When ordered PbS0.5Se0.5 (100) (space group P4/nmm) (slab thickness = 8.6 Å) is calculated with HSE06, the electron affinity is 3.3 eV. We ran PBE0@PBE on BaClBr (100) (space group P4/nmm) (slab thickness = 4.9 Å) and found that its electron affinity is 1.6 eV. When B2 VMn (110) (slab thickness = 6.0 Å) is calculated with PET-OMAD-S (machine-learned potential), the surface energy γ is 3.2 J m-2. We ran rev-vdW-DF2 on neutral H_i in ordered W0.25Mo0.75Te2 (space group Pmm2) (24 atoms/cell) and found that its maximum change in position of a host atom is 0.163 Å. We ran HSE06 on the (11-20) surface of PbSnSe2 (space group R-3m) (17.3 Å film) and found that its valence band maximum below the vacuum level is 4.7 eV. When CoNiB2 (space group C2/m) is calculated with PBEsol, the formation energy from the elements is -0.4 eV atom⁻¹. We ran PBE+D3 on a neutral As-on-N antisite in Al3N2As (space group Imm2) (30-atom cell, from the pure elements) (remark: doubtful: it includes the strain energy of another functional's geometry) and found that its formation energy is 3.0 eV. We ran PBE on CaMgC2N4 (010) (space group C2/m) (slab thickness = 6.9 Å) and found that its valence band maximum below the vacuum level is 5.0 eV.